trigonal Na$_3$Bi (space group P$\bar{3}$c1) by r2SCAN+rVV10 -> minimum Na–Bi interatomic distance 3.13 Å
La2FeRhSi2 (space group P-4m2) by r²SCAN -> minimum Fe–Si interatomic distance 2.43 Å, minimum Rh–Si interatomic distance 2.43 Å, minimum La–Fe interatomic distance 3.08 Å
monoclinic Sr$_2$PtCmO$_6$ (space group P2$_1$/c) by r²SCAN -> minimum Pt–O interatomic distance 2.00 Å, d$_{NN}$(Cm–O) 2.23 Å, minimum Sr–O interatomic distance 2.53 Å
monoclinic Ca$_2$ScPuO$_6$ (space group P2$_1$/c) by r2SCAN+U -> minimum Sc–O interatomic distance 2.10 Å, minimum Pu–O interatomic distance 2.13 Å, minimum Ca–O interatomic distance 2.33 Å
orthorhombic Ba$_6$Zn$_2$Ga (space group Immm) by r²SCAN -> Zn–Zn nearest-neighbor distance 2.45 Å, minimum Ba–Zn interatomic distance 3.44 Å, minimum Ba–Ga interatomic distance 3.55 Å
tetragonal Sr$_2$MnS$_2$F$_2$ (space group P$\bar{4}$m2) by r²SCAN -> minimum Mn–S interatomic distance 2.44 Å, minimum Sr–F interatomic distance 2.45 Å
orthorhombic Y$_3$Ag$_2$Sn (space group Cmmm) by r²SCAN -> minimum Y–Ag interatomic distance 3.09 Å, minimum Y–Sn interatomic distance 3.17 Å
trigonal TlHgUBr$_6$ (space group P$\bar{3}$1c) by r2SCAN+U -> minimum U–Br interatomic distance 2.71 Å, minimum Tl–Br interatomic distance 3.34 Å, minimum Hg–Br interatomic distance 3.52 Å
orthorhombic SrLaAgS$_3$ (space group Pnma) by r2SCAN+rVV10 -> minimum Ag–S interatomic distance 2.51 Å, minimum La–S interatomic distance 2.86 Å, minimum Sr–S interatomic distance 3.01 Å
CaCe(CO3)2F (space group C2/c) by r2SCAN+U -> minimum C–O interatomic distance 1.28 Å, minimum Ca–O interatomic distance 2.36 Å, minimum Ce–F interatomic distance 2.39 Å
orthorhombic La$_2$Pt$_3$Si (space group Pmm2) by r²SCAN -> minimum Pt–Si interatomic distance 2.37 Å, Pt–Pt nearest-neighbor distance 2.70 Å, minimum La–Pt interatomic distance 3.08 Å
monoclinic Nd$_2$PmIn$_3$Te$_6$ (space group C2/m) by r2SCAN+rVV10 -> minimum Pm–Te interatomic distance 3.16 Å, minimum Nd–Te interatomic distance 3.17 Å, minimum In–Te interatomic distance 3.37 Å
orthorhombic Ti$_5$FeRh$_6$ (space group Immm) by r²SCAN -> minimum Ti–Rh interatomic distance 2.55 Å, minimum Ti–Fe interatomic distance 2.69 Å
FeAlBr6 (space group Cm) by r2SCAN+U+rVV10 -> minimum Al–Br interatomic distance 2.24 Å, minimum Fe–Br interatomic distance 2.27 Å
monoclinic C$_{16}$H$_{18}$ (space group P2$_1$/c) by r2SCAN+rVV10 -> minimum C–H interatomic distance 1.08 Å, C–C nearest-neighbor distance 1.39 Å
monoclinic K$_3$DyY$_2$O$_6$ (space group C2/m) by r²SCAN -> minimum Dy–O interatomic distance 2.30 Å, minimum Y–O interatomic distance 2.30 Å, minimum K–O interatomic distance 2.78 Å
tetragonal RbTlSe$_2$ (space group I4/mcm) by r2SCAN+rVV10 -> minimum Tl–Se interatomic distance 2.69 Å, minimum Rb–Se interatomic distance 3.54 Å
In7Sn5Bi (space group Cm) by r²SCAN -> In–In nearest-neighbor distance 2.97 Å, minimum In–Sn interatomic distance 2.99 Å, Sn–Sn nearest-neighbor distance 3.00 Å, minimum Sn–Bi interatomic distance 3.14 Å
HfTi5Zn6 (space group Immm) by r²SCAN -> minimum Ti–Zn interatomic distance 2.67 Å, minimum Hf–Zn interatomic distance 2.79 Å
orthorhombic Y$_2$Ti$_2$O$_7$ (space group Cmc2$_1$) by r²SCAN -> minimum Ti–O interatomic distance 1.74 Å, minimum Y–O interatomic distance 2.25 Å
orthorhombic Ba$_2$TaAs$_3$ (space group Cmcm) by r2SCAN+rVV10 -> minimum Ta–As interatomic distance 2.46 Å, minimum Ba–As interatomic distance 3.31 Å
monoclinic PbCeCuS$_4$ (space group P2$_1$/m) by r²SCAN -> minimum Cu–S interatomic distance 2.24 Å, minimum Ce–S interatomic distance 2.77 Å, minimum Pb–S interatomic distance 2.81 Å
monoclinic MgSc$_3$Hf$_2$N$_6$ (space group C2/m) by r²SCAN -> minimum Hf–N interatomic distance 2.15 Å, minimum Sc–N interatomic distance 2.22 Å, minimum Mg–N interatomic distance 2.25 Å
C5H12ClNO2 (space group P21) by r2SCAN+rVV10 -> minimum H–O interatomic distance 1.00 Å, minimum H–N interatomic distance 1.03 Å, minimum C–H interatomic distance 1.09 Å, minimum C–O interatomic distance 1.22 Å, minimum H–Cl interatomic distance 1.97 Å